DFT results

Within MACE-MPA-0 (machine-learned potential), Zn4O3S [I-42m] is found to have a C44 of 46.38 GPa, a ν_VRH of 0.355, a vL (polycrystal) of 5.191 km s⁻¹, a S-wave velocity of the polycrystalline material of 2.459 km s⁻¹ and a Debye temperature derived from elastic moduli of 342.9 K.
Cd2Hg4S5Se [No. 156] was studied in PET-OMat-S (machine-learned potential), where its C44 equals 14.03 GPa, its ν_VRH equals 0.349, its vL (polycrystal) equals 3.306 km s⁻¹, its S-wave velocity of the polycrystalline material equals 1.591 km s⁻¹ and its Debye temperature derived from elastic moduli equals 176.8 K.